Simulation summary

amorphous InGaZnO4 quenched at 270 K/ps, In atom (neighbours O at 2.02, 2.03, 2.08 and 2.12 Å; nearest metal Zn at 3.18 Å; 5.23 Å from the defect) at an O vacancy (charge +1; the missing O was bonded to 2 In and 1 Ga; nearest metals Ga at 1.8 Å, In at 2.0 Å, In at 2.5 Å, Ga at 3.5 Å and In at 3.5 Å) by HSE06 on r2SCAN geometries (remark: not checked against measurements; a learned potential made the glass; this method's Ga and In couplings were 30 to 70% too small in two measured radicals; the isotropic part lacks core polarization; this form is never the stable one in HSE06) -> isotropic hyperfine interaction with the indium-115 nucleus 75.5 MHz, smallest-magnitude eigenvalue of the In-115 hyperfine matrix 72.1 MHz, ¹¹⁵In A-tensor principal value (middle by absolute value) 72.4 MHz, largest-magnitude eigenvalue of the In-115 hyperfine matrix 82.0 MHz